Computed values

a mean-field microkinetic model on rev-vdW-DF2 (worse than guessing on published processes) run on thermal ALD of Rh on Rh(111) from Rh(MeCp)(chd), then NH3, doses: 10 Pa for 2 s then 100 Pa for 10 s, with 5 s purges, chd: 1,3-cyclohexadiene (remark: this model missed its lab check; the model has no sink for the precursor's carbon, so any that stays limits growth; rests on which adsorbates are assumed to crowd each other; the precursor may go on decomposing, so the real window may end far lower; the film may be impure) finished: lowest temperature of the ALD window (scanned from 50 to 400 °C) = 400 °C